Computed values

According to LDA, Y2AgAuTe (space group Amm2) (remark: doubtful: it includes the strain energy of another functional's geometry) has a ΔE_mix vs. P-6m2 Y2Ag2Te and P-6m2 Y2Au2Te of -6.506 meV per atom.